{"formula": "MgRhY", "sg": "P31m", "case": "Zr substitutional on Y, 1 out of 9", "xc": "optB86b-vdW", "remark": "doubtful: it includes the strain energy of another functional's geometry", "substitution energy [eV]": 0.58}
{"formula": "Cr₂Ti", "sg": "Fd3̄m", "case": "Y substitutional on Cr, 1 out of 16", "xc": "DFT-LDA", "remark": "doubtful: it includes the strain energy of another functional's geometry", "substitution energy [eV]": 3.55}
{"formula": "Nb2MnSi2", "sg": "P4/mbm", "case": "Ge substituting for Si, 1 in 12", "xc": "PET-OMat-S (machine-learned potential)", "remark": "not the ground state", "substitution energy [eV]": 0.69}
{"formula": "Nb₅Se₄", "sg": "I4/m", "case": "Cl substitutional on Se, 1 out of 12", "xc": "SG4", "substitution energy [eV]": 1.40}
{"formula": "Cd6S4SeTe", "sg": "R3", "case": "Hg substituting for Cd (next to 3 S and 1 Se), 1 in 12", "xc": "HSE06 hybrid DFT", "substitution energy [eV]": 1.05}
{"formula": "Al₆C₃N₂", "sg": "R3̄m", "case": "H substitutional on C (4-fold site), 1 out of 9", "xc": "vdW-DF", "remark": "doubtful: it includes the strain energy of another functional's geometry", "substitution energy [eV]": 2.41}
{"formula": "LaO₄V", "sg": "P2₁/c", "case": "As substitutional on O (site 1 of 4), 1 out of 16", "xc": "DFT (PBEsol)", "substitution energy [eV]": 6.26}
{"formula": "CoCuIrSi", "sg": "F4̄3m", "case": "Au substitutional on Cu, 1 out of 8", "xc": "optB88-vdW", "remark": "doubtful: it includes the strain energy of another functional's geometry", "substitution energy [eV]": 1.79}
{"formula": "AgIn₂Nb", "sg": "P4/mmm", "case": "Li substitutional on Ag, 1 out of 8", "xc": "r2SCAN+D3(BJ)-ATM", "substitution energy [eV]": -0.44}
{"formula": "Pd₇Ta", "sg": "C2/m", "case": "Au substitutional on Pd (next to 8 Pd and 4 Ta), 1 out of 28", "xc": "DFT (PBEsol)", "remark": "doubtful", "substitution energy [eV]": 0.61}
{"formula": "As₂Se₅", "sg": "Fdd2", "case": "Sb substitutional on Se (next to 1 As and 1 Se), 1 out of 20", "xc": "DFT-LDA", "remark": "doubtful: it includes the strain energy of another functional's geometry", "substitution energy [eV]": 0.70}
{"formula": "Al₃As₆Ga₂In", "sg": "R3", "case": "Se substitutional on As (site 2 of 4), 1 out of 24", "xc": "DFT-LDA", "remark": "doubtful", "substitution energy [eV]": 0.23}
{"formula": "MoS₃Se₇Ta₄", "sg": "Cm", "case": "Cl substitutional on S (site 1 of 3), 1 out of 9", "xc": "HSE06+D3(BJ)", "substitution energy [eV]": -0.49}
{"formula": "Ge₃Si", "sg": "P3m1", "case": "P substitutional on Si (site 1 of 4), 1 out of 12", "xc": "r2SCAN meta-GGA", "substitution energy [eV]": 0.48}
{"formula": "Rb2NaAsF6", "sg": "Fm-3m", "case": "Mg substituting for Na, 1 in 4", "xc": "r2SCAN+rVV10", "substitution energy [eV]": 0.33}
{"formula": "chalcopyrite Sb₂SnZn", "case": "P substitutional on Sn, 1 out of 8", "xc": "HSE06 hybrid DFT", "remark": "doubtful: it includes the strain energy of another functional's geometry", "substitution energy [eV]": 1.42}
{"formula": "monoclinic BaBiO₃", "sg": "C2/m", "case": "W substitutional on Bi (site 2 of 2), 1 out of 6", "xc": "PET-OMAD-S (machine-learned potential)", "substitution energy [eV]": -5.32}
{"formula": "AuSb₃Se₃", "sg": "P2₁/m", "case": "Si substitutional on Sb (next to 2 Au and 3 Se), 1 out of 12", "xc": "OFR2", "remark": "doubtful: it includes the strain energy of another functional's geometry", "substitution energy [eV]": 0.40}
{"formula": "C₅Ti₈", "sg": "R3̄m", "case": "Ir substitutional on Ti (3-fold site), 1 out of 16", "xc": "MACE-MPA-0 (machine-learned potential)", "substitution energy [eV]": 0.65}
{"formula": "BiCGeSc₄", "sg": "P2₁/m", "case": "Cd substitutional on Bi, 1 out of 4", "xc": "HSE06 hybrid DFT", "substitution energy [eV]": 1.00}
{"formula": "Co2AlSi2", "sg": "P-3m1", "case": "Mn substituting for Al, 1 in 6", "xc": "r2SCAN meta-GGA", "substitution energy [eV]": 0.74}
{"formula": "CdI2-type S₂Si", "case": "C substitutional on S, 1 out of 48", "xc": "optB88-vdW", "remark": "doubtful: it includes the strain energy of another functional's geometry", "substitution energy [eV]": 4.22}
{"formula": "Cl₄FTiTl₂", "sg": "P4/mmm", "case": "S substitutional on Cl, 1 out of 16", "xc": "PET-OMat-S (machine-learned potential)", "substitution energy [eV]": 1.15}
{"formula": "Mg2NbRh4In", "sg": "P4/mmm", "case": "Al substituting for In, 1 in 4", "xc": "r2SCAN+SOC", "remark": "doubtful: it includes the strain energy of another functional's geometry", "substitution energy [eV]": -0.94}